DFT results

the reaction SiI3N(CH3)2* → SiI2N(CH3)2* + I* on Si-terminated hexagonal MoSi2(10-11) by optB88-vdW//rev-vdW-DF2 (remark: the same calculation in rev-vdW-DF2 missed its lab check; the surface itself rearranges) → forward activation barrier from the adsorbed reactant 0.26 eV, TS energy vs. gas-phase reactant -0.74 eV
dissociation of adsorbed CH<sub>3</sub>NC(CH<sub>3</sub>)O into adsorbed CH<sub>3</sub>C(O)NCH<sub>2</sub> and H on Ru(10-15) by rev-vdW-DF2 (remark: this method missed its lab check) → forward activation barrier from the adsorbed reactant 0.76 eV
the reaction MoO2(NH)Cl* → MoO2(NH)* + Cl* on Mo/N-terminated β-Mo2N(001) by rev-vdW-DF2 (remark: this method missed its lab check; the program warned about an electronic state) → forward activation barrier from the adsorbed reactant 0.22 eV
the reaction Al(CH3CH(CH2)CH3)(acac)* → Al(acac)* + CH3CH(CH2)CH3* on Al/Co-terminated CoAl(110), acac: acetylacetonate by optB88-vdW//rev-vdW-DF2 (remark: the same calculation in rev-vdW-DF2 missed its lab check; the program warned about an electronic state; an earlier saddle may be higher) → forward activation barrier from the adsorbed reactant 0.73 eV
*IrHCl2 → *IrCl2 + *H over Ir(111) by RPBE//rev-vdW-DF2 → forward activation barrier from the adsorbed reactant 0.36 eV
the reaction Al(C2H5)Cl2* → Al(C2H5)Cl* + Cl* on Al/Ni-terminated NiAl(110) by r²SCAN+rVV10//rev-vdW-DF2 (remark: the same calculation in rev-vdW-DF2 missed its lab check; the saddle has no imaginary mode on a rigid slab) → forward activation barrier from the adsorbed reactant 0.31 eV, TS energy vs. gas-phase reactant -1.47 eV
surface reaction Ti(CH<sub>3</sub>)<sub>2</sub>_ads → Ti(CH<sub>3</sub>)_ads + CH<sub>3</sub>_ads on Al<sub>3</sub>Ti(110), Al termination by optB88-vdW//rev-vdW-DF2 (remark: the same calculation in rev-vdW-DF2 missed its lab check) → forward activation barrier from the adsorbed reactant 1.04 eV
the reaction Al(C2H5)Cl2* → Al(C2H5)Cl* + Cl* on Al-terminated RuAl(100) by r²SCAN+rVV10//rev-vdW-DF2 (remark: the same calculation in rev-vdW-DF2 missed its lab check) → forward activation barrier from the adsorbed reactant 0.65 eV, TS energy vs. gas-phase reactant -1.73 eV
the reaction CH2CNC* → CH2C* + CN* on Co/Si-terminated CoSi(100) by rev-vdW-DF2 (remark: this method missed its lab check) → forward activation barrier from the adsorbed reactant 1.11 eV
H<sub>2</sub> dissociation (H<sub>2</sub>* → 2 H*) on Rh(111) with 3.0 preadsorbed CH<sub>2</sub>CHCH<sub>2</sub> per nm², surface cell area 1.01 nm² by optB88-vdW//rev-vdW-DF2 (remark: the same calculation in rev-vdW-DF2 missed its lab check on clean surfaces' barriers; an adsorbed state may be short-lived; it may split as it lands) → forward activation barrier from the adsorbed reactant 0.02 eV
the reaction SiHCH3* → CH3* + SiH* on Ni(111) by r²SCAN+rVV10//rev-vdW-DF2 (remark: the same calculation in rev-vdW-DF2 missed its lab check) → forward activation barrier from the adsorbed reactant 1.08 eV
Al(Me-amd)(CH<sub>3</sub>)* → Al(Me-amd)* + CH<sub>3</sub>* on the Al/Sc-terminated Al<sub>3</sub>Sc(111) surface, Me-amd: N,N'-dimethylacetamidinate by optB88-vdW//rev-vdW-DF2 (remark: the same calculation in rev-vdW-DF2 missed its lab check) → forward activation barrier from the adsorbed reactant 1.12 eV
the reaction cyclo[C(CH2CH3)(SiH)CHCHCHCH]* → cyclo[C(CH2CH3)(Si)CHCHCHCH]* + H* on Ni/Si-terminated NiSi(010) (axes b < a < c) by optB88-vdW//rev-vdW-DF2 (remark: the same calculation in rev-vdW-DF2 missed its lab check) → forward activation barrier from the adsorbed reactant 0.51 eV
dissociation of adsorbed WOBr<sub>3</sub> into adsorbed WOBr<sub>2</sub> and Br on W(110) by r²SCAN+rVV10//rev-vdW-DF2 (remark: the same calculation in rev-vdW-DF2 missed its lab check; a bond is so stretched that an adsorbate may be little more than its pieces; the barrier may be too low, as DFT didn't follow the whole path; the path may not begin at the reactant's pose; DFT didn't follow the whole path) → forward activation barrier from the adsorbed reactant 0.09 eV
surface decomposition of SiH<sub>2</sub>F* to SiH<sub>2</sub>* + F* on the Si termination of TiSi<sub>2</sub>(111) in the C54 phase by rev-vdW-DF2 (remark: this method missed its lab check) → forward activation barrier from the adsorbed reactant 0.30 eV
reaction AlCpCl2* → AlCpCl* + Cl* on Al-terminated Al3Ta(110) by rev-vdW-DF2 (remark: this method missed its lab check; the top lies below the separated reactants or products) → forward activation barrier from the adsorbed reactant 0.46 eV, TS energy vs. gas-phase reactant -2.00 eV
the reaction HfNBr2* → HfNBr* + Br* on Hf/N-terminated HfN(100) by r²SCAN+rVV10//rev-vdW-DF2 (remark: the same calculation in rev-vdW-DF2 missed its lab check; the program warned about an electronic state) → forward activation barrier from the adsorbed reactant 0.82 eV
the reaction BH2* → BH* + H* on Cu(111) by rev-vdW-DF2 (remark: this method missed its lab check) → forward activation barrier from the adsorbed reactant 0.51 eV
cyclo[C(CH<sub>2</sub>CH<sub>3</sub>)(SiH<sub>2</sub>)CHCHCHCH](a) → cyclo[C(CH<sub>2</sub>CH<sub>3</sub>)(SiH)CHCHCHCH](a) + H(a) step on a NiSi<sub>2</sub>(111) slab with Si termination by r²SCAN+rVV10//rev-vdW-DF2 (remark: the same calculation in rev-vdW-DF2 missed its lab check) → forward activation barrier from the adsorbed reactant 0.49 eV
transfer of the acetylacetonate ligand from adsorbed Al(acac)I to the Al/Rh-terminated RhAl(110) surface to give adsorbed AlI, acac: acetylacetonate by rev-vdW-DF2 (remark: this method missed its lab check; a pose with a barely broken bond is lower) → forward activation barrier from the adsorbed reactant 1.71 eV
the reaction CHCCHCHC* → CCHCHC* + CH* on Al-terminated θ-CuAl2(001) by optB88-vdW//rev-vdW-DF2 (remark: the same calculation in rev-vdW-DF2 missed its lab check; the surface itself rearranges) → forward activation barrier from the adsorbed reactant 1.56 eV
dissociation of adsorbed CH<sub>2</sub>CH(CH<sub>2</sub>)O into adsorbed CH<sub>2</sub>CH(CH)O and H on Mo(111) by r²SCAN+rVV10//rev-vdW-DF2 (remark: the same calculation in rev-vdW-DF2 missed its lab check) → forward activation barrier from the adsorbed reactant 0.68 eV
SiHCl<sub>3</sub>* → SiHCl<sub>2</sub>* + Cl* on the Si-terminated TaSi<sub>2</sub>(10-12) surface by RPBE//rev-vdW-DF2 (remark: a lower path, on which other bonds change too, may exist; the reactant is unbound in this method, so this means little) → forward activation barrier from the adsorbed reactant 0.64 eV
the reaction CCN* → CN* + C* on Si-terminated NbSi2(10-12) by RPBE//rev-vdW-DF2 (remark: the surface itself rearranges) → forward activation barrier from the adsorbed reactant 1.44 eV
Ta(NH)I<sub>4</sub>*-to-Ta(HI)NI<sub>3</sub>* step on an ε-TaN(10-11) slab terminated by N atoms by rev-vdW-DF2 (remark: this method missed its lab check; probably too high; only an estimate, as no saddle converged; the top lies below the separated reactants or products) → forward activation barrier from the adsorbed reactant 1.59 eV
reaction Ir(acac)(CO)2* → Ir(CO)2* + acac* on Si-terminated IrSi(011) (axes b < a < c), acac: acetylacetonate by RPBE//rev-vdW-DF2 (remark: the top lies below the separated reactants or products) → forward activation barrier from the adsorbed reactant -0.05 eV, TS energy vs. gas-phase reactant -0.73 eV
reaction TiCpNCl* → TiNCl* + (Cp)* on N/Ti-terminated TiN(100) by rev-vdW-DF2 (remark: this method missed its lab check; DFT didn't follow the whole path) → forward activation barrier from the adsorbed reactant 1.36 eV
reaction CH<sub>3</sub>NH<sub>2</sub>* → CH<sub>3</sub>* + NH<sub>2</sub>* on Ni-terminated δ-Ni<sub>2</sub>Si(100) (axes b < a < c) by r²SCAN+rVV10//rev-vdW-DF2 (remark: the same calculation in rev-vdW-DF2 missed its lab check) → forward activation barrier from the adsorbed reactant 1.94 eV, TS energy vs. gas-phase reactant 0.35 eV
loss of the I ligand (Al(acac)I* → Al(acac)* + I*) over Al/Ir-terminated IrAl(110), acac: acetylacetonate by r²SCAN+rVV10//rev-vdW-DF2 (remark: the same calculation in rev-vdW-DF2 missed its lab check; DFT didn't follow the whole path) → forward activation barrier from the adsorbed reactant 0.16 eV
the reaction SiHN(C(CH3)(NCH3))(CH3)* → Me-amd* + SiH* on Si-terminated MnP-type RhSi(011) (axes b < a < c), Me-amd: N,N'-dimethylacetamidinate by RPBE//rev-vdW-DF2 (remark: the saddle has no imaginary mode on a rigid slab) → forward activation barrier from the adsorbed reactant 0.72 eV
scission of surface-bound CCCCC into surface-bound CCCC and a carbon adatom on the Si termination of CoSi<sub>2</sub>(111) by optB88-vdW//rev-vdW-DF2 (remark: the same calculation in rev-vdW-DF2 missed its lab check; the surface itself rearranges; the barrier may be far too high, as the path may not begin at the reactant's lowest pose) → forward activation barrier from the adsorbed reactant 1.54 eV